First-principles data

compound	symmetry	theory	result
In4S5	C2/m, #12	a fit to the RPA's screening (on r²SCAN's bands)	range-separation parameter μ 1.22 Å⁻¹
double perovskite LiSm2IrO6 (011)	-	r2SCAN	specific surface energy 1.1 J/m^2